* RbTl(SeO4)2 [R-3]: r2SCAN E_form -0.97 eV per atom
* Li3Y2USe6 [C2/m]: r2SCAN E_form -1.83 eV per atom